Computed values

- MnAl3(11-21) surface in No. 187: r²SCAN surface energy σ 1.34 J/m²
- BeCdSn2P4(103) surface in No. 82: r²SCAN+rVV10 (remark: may be polar) surface energy σ 0.98 J/m²
- C4S2F12(10-2) surface in No. 14: r²SCAN+D4 surface energy σ 0.09 J/m²
- Ca3MoO6(12-32) surface in No. 148: r²SCAN surface energy σ 1.04 J/m²
- EuPdHg2 in Cmcm, (130) surface: r²SCAN+rVV10 surface energy σ 0.99 J/m²
- Mo2MnB2(110) surface in No. 127: r²SCAN surface energy σ 3.37 J/m²
- BaMgO2(01-11) surface in No. 152: r²SCAN surface energy σ 1.08 J/m²
- Zr2NiAl3 in R-3m, (02-21) surface, no spin: GGA-PBEsol surface energy σ 1.92 J/m²
- A15 Nb3Ir(110) surface: r²SCAN surface energy σ 2.92 J/m²
- D022-TiGa3(112) surface in No. 139: r²SCAN surface energy σ 1.34 J/m²
- ErNi3Si(103) surface in No. 107, NM calculation: r²SCAN surface energy σ 1.88 J/m²
- Hf2Co17(0001) surface in No. 166: r²SCAN surface energy σ 2.37 J/m²
- RbCuZrS3(130) surface in No. 63: r²SCAN surface energy σ 0.38 J/m²
- arsenic monoselenide(120) surface in No. 14: r²SCAN+rVV10 surface energy σ 0.21 J/m²
- Ti4BN2(130) surface in No. 63: r²SCAN surface energy σ 2.10 J/m²
- BaCu4S4(110) surface in No. 87: r²SCAN surface energy σ 0.46 J/m²
- NbNiAl(110) surface in No. 74: r²SCAN surface energy σ 2.51 J/m²
- Y2Ir2Ge(010) surface in No. 15: r²SCAN surface energy σ 1.39 J/m²
- HfPdAl(311) surface in No. 38: r²SCAN surface energy σ 1.96 J/m²
- Zn3MnSe4 in P-43m, (100) surface: r²SCAN surface energy σ 0.55 J/m²
- Ni3Sn4(20-1) surface in No. 12, NM calculation: GGA-PBEsol surface energy σ 1.13 J/m²
- strontium tellurite(100) surface in No. 14: r²SCAN surface energy σ 0.20 J/m²
- Sr2CrSbO6(22-1) surface in No. 12: r²SCAN+U surface energy σ 1.41 J/m²
- InAl2N3(100) surface in No. 36: r²SCAN surface energy σ 1.94 J/m²